Simulation summary

Ti2MnPd2CoAl2 (P-4m2) / r2SCAN (remark: doubtful) / magnetization M: 0.21 Bohr magnetons per atom
CoNi3Ge2 (P4mm), at the lattice parameters of PtNi3Ge2 / LDA / magnetization M: 0.04 Bohr magnetons per atom
YFeIn (C2/m), at 8 GPa / LDA / magnetization M: 0.13 Bohr magnetons per atom
VTe (Cmcm), at the lattice parameters of VSe / HSE06 / magnetization M: 0.00 Bohr magnetons per atom